We ran PBEsol+DMFT at 600 K with a fixed double counting on Ni₂Cu in Immm, no. 71 (double counting: fixed, bands: pbesol, kelvin: 600) and found that its magnetic ions' share of the states at the poorer edge of the gap by DMFT, taken as 0 if there is no gap or a wide band sets it is 0.00 %.
When CuAl2-type dimanganese boride (j: 0.91, double counting: fixed, bands: pbesol, kelvin: 600) is calculated with PBEsol+DMFT at 600 K with J = 0.91 eV and a fixed double counting, the magnetic ions' share of the states at the poorer edge of the gap by DMFT, taken as 0 if there is no gap or a wide band sets it is 0.00 %.
We ran PBEsol+DMFT at 600 K with a fixed double counting on VMnCoGa in F-43m (double counting: fixed, bands: pbesol, kelvin: 600) and found that its magnetic ions' share of the states at the poorer edge of the gap by DMFT, taken as 0 if there is no gap or a wide band sets it is 0.00 %.
When fluorite-type cobalt disilicide (double counting: fixed, bands: r2scan, kelvin: 600) is calculated with r2SCAN+DMFT at 600 K with a fixed double counting, the magnetic ions' share of the states at the poorer edge of the gap by DMFT, taken as 0 if there is no gap or a wide band sets it is 0.00 %.
We ran r2SCAN+DMFT at 600 K with U = 3 eV and a fixed double counting on Ni₁₁Ir in P3̄m1, no. 164 (u: 3.0, double counting: fixed, bands: r2scan, kelvin: 600) and found that its magnetic ions' share of the states at the poorer edge of the gap by DMFT, taken as 0 if there is no gap or a wide band sets it is 0.00 %.
When LaCoSi in P4/nmm (double counting: fixed, kelvin: 600) is calculated with r2SCAN+DMFT at 600 K with a fixed double counting, the magnetic ions' share of the states at the poorer edge of the gap by DMFT, taken as 0 if there is no gap or a wide band sets it is 0.00 %.
We ran PBEsol+DMFT at 600 K with a fixed double counting on Mn₂Al₃Si₂ in I4/mmm, no. 139 (double counting: fixed, bands: pbesol, kelvin: 600) and found that its magnetic ions' share of the states at the poorer edge of the gap by DMFT, taken as 0 if there is no gap or a wide band sets it is 0.00 %.
When Ba₂Ni₃ in P3̄m1, no. 164 (double counting: fixed, bands: pbesol, kelvin: 600) is calculated with PBEsol+DMFT at 600 K with a fixed double counting, the magnetic ions' share of the states at the poorer edge of the gap by DMFT, taken as 0 if there is no gap or a wide band sets it is 0.00 %.
When Co₂ZnSi in P4/mmm, no. 123 is calculated with PBEsol+DMFT at 600 K with a fixed double counting, the magnetic ions' share of the states at the poorer edge of the gap by DMFT, taken as 0 if there is no gap or a wide band sets it is 0.00 %.
When CaFeAl₂ in Cmcm, no. 63 (double counting: fixed, bands: pbesol, kelvin: 600) is calculated with PBEsol+DMFT at 600 K with a fixed double counting, the magnetic ions' share of the states at the poorer edge of the gap by DMFT, taken as 0 if there is no gap or a wide band sets it is 0.00 %.
We ran PBEsol+DMFT at 600 K with a fixed double counting on MnNiAs in F4̄3m, no. 216 (double counting: fixed, kelvin: 600) and found that its magnetic ions' share of the states at the poorer edge of the gap by DMFT, taken as 0 if there is no gap or a wide band sets it is 0.00 %.
When Fe₂Ti₃N₃ in I4/mmm, no. 139 (u: 4.6, double counting: following, bands: r2scan, kelvin: 600) is calculated with r2SCAN+DMFT at 600 K with U = 4.6 eV, the magnetic ions' share of the states at the poorer edge of the gap by DMFT, taken as 0 if there is no gap or a wide band sets it is 0.00 %.
When Fe₄Co₃Ni in Im3̄m, no. 229 (double counting: fixed, bands: r2scan, kelvin: 600) is calculated with r2SCAN+DMFT at 600 K with a fixed double counting, the magnetic ions' share of the states at the poorer edge of the gap by DMFT, taken as 0 if there is no gap or a wide band sets it is 0.00 %.
When TiNb₃Te₆ in P6₃22, no. 182 (double counting: fixed, kelvin: 600) is calculated with PBEsol+DMFT at 600 K with a fixed double counting, the magnetic ions' share of the states at the poorer edge of the gap by DMFT, taken as 0 if there is no gap or a wide band sets it is 0.00 %.
When Ba₂MoTcO₆ in Fm3̄m, no. 225 (double counting: fixed, bands: r2scan, kelvin: 600) is calculated with r2SCAN+DMFT at 600 K with a fixed double counting, the magnetic ions' share of the states at the poorer edge of the gap by DMFT, taken as 0 if there is no gap or a wide band sets it is 0.00 %.
We ran r2SCAN+DMFT at 600 K with U = 4 eV and J = 0.53 eV on BaTcO₃ in Pm3̄m, no. 221 (u: 4.0, j: 0.53, double counting: following, bands: r2scan, kelvin: 600) and found that its magnetic ions' share of the states at the poorer edge of the gap by DMFT, taken as 0 if there is no gap or a wide band sets it is 69 %.
When La₃Fe₄Sn₁₃ in Pm3̄n, no. 223 (double counting: fixed, bands: pbesol, kelvin: 600) is calculated with PBEsol+DMFT at 600 K with a fixed double counting, the magnetic ions' share of the states at the poorer edge of the gap by DMFT, taken as 0 if there is no gap or a wide band sets it is 0.00 %.
We ran PBEsol+DMFT at 600 K on MgV₂S₃ in P6₃/mmc, no. 194 and found that its magnetic ions' share of the states at the poorer edge of the gap by DMFT, taken as 0 if there is no gap or a wide band sets it is 82 %.
We ran PBEsol+DMFT at 600 K with a fixed double counting on Zr₂VCrAs₂ in Pmc2₁, no. 26 (double counting: fixed, bands: pbesol, kelvin: 600) and found that its magnetic ions' share of the states at the poorer edge of the gap by DMFT, taken as 0 if there is no gap or a wide band sets it is 0.00 %.
When B20 manganese monosilicide in P2₁3, no. 198 (double counting: fixed, bands: pbesol, kelvin: 300) is calculated with PBEsol+DMFT at 300 K with a fixed double counting, the magnetic ions' share of the states at the poorer edge of the gap by DMFT, taken as 0 if there is no gap or a wide band sets it is 0.00 %.
When Mg₄Fe₄Co₂AlGe₆ in Cmm2, no. 35 (double counting: fixed, bands: pbesol, kelvin: 600) is calculated with PBEsol+DMFT at 600 K with a fixed double counting, the magnetic ions' share of the states at the poorer edge of the gap by DMFT, taken as 0 if there is no gap or a wide band sets it is 0.00 %.
We ran PBEsol+DMFT at 600 K with a fixed double counting on V2CrC2 in I4/mmm (double counting: fixed, bands: pbesol, kelvin: 600) and found that its magnetic ions' share of the states at the poorer edge of the gap by DMFT, taken as 0 if there is no gap or a wide band sets it is 0.00 %.
We ran PBEsol+DMFT at 600 K with a fixed double counting on TiNbFe₄Sn₂ in P4/mmm, no. 123 (double counting: fixed, bands: pbesol, kelvin: 600) and found that its magnetic ions' share of the states at the poorer edge of the gap by DMFT, taken as 0 if there is no gap or a wide band sets it is 0.00 %.
We ran PBEsol+DMFT at 600 K with a fixed double counting on Li₃Fe₄As₃P in P4mm, no. 99 (double counting: fixed, bands: pbesol, kelvin: 600) and found that its magnetic ions' share of the states at the poorer edge of the gap by DMFT, taken as 0 if there is no gap or a wide band sets it is 0.00 %.
When Mn₂N₃ in P3̄m1, no. 164 (double counting: following, bands: pbesol, kelvin: 600) is calculated with PBEsol+DMFT at 600 K, the magnetic ions' share of the states at the poorer edge of the gap by DMFT, taken as 0 if there is no gap or a wide band sets it is 0.00 % and the mean lasting moment of the Mn atoms by DMFT is 0.30 μB.
When V₃Ni₂₀B₆ in Fm3̄m, no. 225 (double counting: fixed, bands: pbesol, kelvin: 600) is calculated with PBEsol+DMFT at 600 K with a fixed double counting, the magnetic ions' share of the states at the poorer edge of the gap by DMFT, taken as 0 if there is no gap or a wide band sets it is 0.00 %.
We ran r2SCAN+DMFT at 600 K with a fixed double counting on Nb₆Mn₆BeGe₅ in P6̄2m, no. 189 (double counting: fixed, bands: r2scan, kelvin: 600) and found that its magnetic ions' share of the states at the poorer edge of the gap by DMFT, taken as 0 if there is no gap or a wide band sets it is 0.00 %.
We ran PBEsol+DMFT at 600 K with a fixed double counting on CoPd₃Se₄ in P4₂/m, no. 84 (double counting: fixed, bands: pbesol, kelvin: 600) and found that its magnetic ions' share of the states at the poorer edge of the gap by DMFT, taken as 0 if there is no gap or a wide band sets it is 0.00 %.
We ran PBEsol+DMFT at 600 K with a fixed double counting on Sc₂VN₃ in Immm, no. 71 (double counting: fixed, bands: pbesol, kelvin: 600) and found that its magnetic ions' share of the states at the poorer edge of the gap by DMFT, taken as 0 if there is no gap or a wide band sets it is 0.00 %.
When Co₂SnGe in P2₁/c, no. 14 is calculated with PBEsol+DMFT at 600 K with a fixed double counting, the magnetic ions' share of the states at the poorer edge of the gap by DMFT, taken as 0 if there is no gap or a wide band sets it is 0.00 %.
When V₅Fe₁₀Ga₄Ge in I4/m, no. 87 (double counting: fixed, bands: pbesol, kelvin: 600) is calculated with PBEsol+DMFT at 600 K with a fixed double counting, the magnetic ions' share of the states at the poorer edge of the gap by DMFT, taken as 0 if there is no gap or a wide band sets it is 0.00 % and the mean lasting moment of the Fe atoms by DMFT is 0.32 μB.
We ran r2SCAN+DMFT at 600 K on Ti₂Si₂O₇ in P1̄, no. 2 (double counting: following, bands: r2scan, kelvin: 600) and found that its magnetic ions' share of the states at the poorer edge of the gap by DMFT, taken as 0 if there is no gap or a wide band sets it is 91 %.